amorphous Ga-Zn oxide (Ga:Zn = 2:1), O atom (bonded to 2 Ga and 1 Zn; 2.38 Å from the defect) at interstitial H (charge -1; as H on metal; nearest metals Ga at 1.6 Å, Zn at 2.1 Å, Ga at 2.3 Å, Ga at 2.9 Å and Ga at 3.1 Å)
functional: r2SCAN
remark: such values missed their lab check; a learned potential made the glass; usually not the lowest form at this charge; includes a lasting rearrangement of the glass
oxygen-17 quadrupolar coupling C_Q: 3.42 MHz
electric field gradient asymmetry parameter: 0.41

a-InZnO (In:Zn = 1:2), O atom (bonded to 3 In; 3.59 Å from the defect) at an O vacancy (charge 0; the missing O was bonded to 2 In and 2 Zn; nearest metals In at 1.5 Å, Zn at 1.9 Å, Zn at 2.4 Å, In at 2.5 Å and Zn at 2.9 Å)
functional: HSE06 on r²SCAN geometries
remark: such values missed their lab check; a learned potential made the glass; includes a lasting rearrangement of the glass
oxygen-17 quadrupolar coupling C_Q: 4.90 MHz

amorphous Ga-Zn oxide (Ga:Zn = 1:5), O atom (bonded to 1 Ga and 3 Zn; 3.23 Å from the defect) at an O vacancy holding two H (charge 0; as two H on metals; the missing O was bonded to 1 Ga and 3 Zn; nearest metals Ga at 1.8 Å, Zn at 2.0 Å, Zn at 2.7 Å, Zn at 2.8 Å and Zn at 3.1 Å)
functional: r2SCAN
remark: such values missed their lab check; a learned potential made the glass
oxygen-17 quadrupolar coupling C_Q: 3.49 MHz
electric field gradient asymmetry parameter: 0.23

a-In–Ga–Zn–O with cation ratio In:Ga:Zn = 3:2:1, O atom (bonded to 2 In and 1 Ga; 3.03 Å from the defect) at interstitial H (charge -1; as a hydroxyl; nearest metals Ga at 2.3 Å, In at 2.5 Å, Ga at 2.5 Å, In at 2.6 Å and In at 2.9 Å)
functional: r2SCAN
remark: such values missed their lab check; a learned potential made the glass; metals trap two of the electrons, and in HSE06 such forms are almost never as stable as charge +1; includes a lasting rearrangement of the glass
oxygen-17 quadrupolar coupling C_Q: 5.30 MHz
electric field gradient asymmetry parameter: 0.23

a-InZnO (In:Zn = 5:1), O atom (bonded to 3 In and 1 Zn; 3.55 Å from the defect) at an O vacancy (charge 0; the missing O was bonded to 3 In; nearest metals In at 1.6 Å, In at 1.7 Å, In at 2.0 Å and In at 3.8 Å)
functional: LAK on r²SCAN geometries
remark: such values missed their lab check; a learned potential made the glass; the sign means little, as η is near 1
oxygen-17 quadrupolar coupling C_Q: -2.96 MHz

a-GaZnO (Ga:Zn = 1:2), O atom (bonded to 1 Ga and 2 Zn; 3.43 Å from the defect) at interstitial H (charge -1; as H on metal; nearest metals Zn at 1.7 Å, Ga at 1.7 Å, Ga at 2.7 Å, Zn at 2.8 Å and Zn at 3.1 Å)
functional: LAK on r²SCAN geometries
remark: such values missed their lab check; a learned potential made the glass; usually not the lowest form at this charge; the sign means little, as η is near 1
oxygen-17 quadrupolar coupling C_Q: 2.85 MHz

a-GaZnO (Ga:Zn = 1:1), O atom (bonded to 1 Ga and 3 Zn at 1.84 to 2.24 Å), quenched structure 4, no defects
functional: r²SCAN with semicore states
remark: such values missed their lab check; a learned potential made the glass; the sign means little, as η is near 1
oxygen-17 quadrupolar coupling C_Q: 3.24 MHz

a-InZnO (In:Zn = 1:3), O atom (bonded to 1 In and 3 Zn; 3.34 Å from the defect) at an O vacancy holding one H (charge +1; as H on metal; the missing O was bonded to 2 In and 2 Zn; nearest metals Zn at 1.9 Å, Zn at 2.2 Å, In at 2.4 Å, In at 2.4 Å and Zn at 3.1 Å)
functional: HSE06 on r²SCAN geometries
remark: such values missed their lab check; a learned potential made the glass
oxygen-17 quadrupolar coupling C_Q: -2.78 MHz